Calculated properties

* Mg3ZnO4 [P-43m]: rigid-ion Morse (force field) average volume per atom 12.0 Å³/atom
* V4CuRe3As4 [I4mm]: r2SCAN N(E) within ~0.4 eV of EF 0.536 states/eV per atom, maximum phonon frequency at Γ (simulation cell) 346.3 1/cm